| Formula | Symmetry | System | Functional | Shortest Ar–Ar distance [Å] | Shortest Ar–Rh distance [Å] | Shortest Rh–Rh distance [Å] |
|---|---|---|---|---|---|---|
| rhodium (Rh) | Fm-3m | Ar randomly substituted for Rh, 2.9 per 100 lattice sites | PBEsol | 2.60 | 2.65 | 2.53 |